Computed values

rev-vdW-DF2//r2SCAN+rVV10 run on amorphous SiO2 functionalized with Si-CH3 at 4.1 groups per nm², etch step (*O)2Si(CH3)2 + HF(g) + H2O(g) → (*O)SiF(CH3)2 + *OH + H2O(g) (HF breaking the Si-O back bond, with H2O as the proton's relay), fourfold-coordinated Si, initially 1.64/1.65 Å from its O neighbors and 1.84/1.85 Å from its C neighbors, 1.65 Å bond dissociates, 1.45 nm² simulation cell (remark: r2SCAN+rVV10 missed its lab check on barriers; may include the release of crowding strain; one patch of a glass that a learned potential made; one site of one small amorphous model) finished: transition-state energy minus the sum of the isolated reactant energies = 0.16 eV, backward barrier from the surface-bound products = 0.99 eV